r2SCAN predicts that an O atom (bonded to 2 In and 1 Ga; 3.25 Å from the defect) at an O vacancy holding one H (charge +1; as H on metal; the missing O was bonded to 2 In and 1 Zn; nearest metals Zn at 1.8 Å, In at 2.1 Å, In at 2.1 Å, Ga at 3.3 Å and Zn at 3.5 Å) in a-InGaZnO4 model prepared by cooling at 3 K/ps (remark: not checked against measurements; a learned potential made the glass; without the cell's charged background, about 0.2 eV higher per unit of positive charge; with the core hole its sign may differ) has an initial-state O 1s binding-energy shift (relative to its element's mean in the defect-free film) of 0.04 eV and an initial-state O 1s binding-energy shift (relative to the same atom without the defect) of 0.00 eV.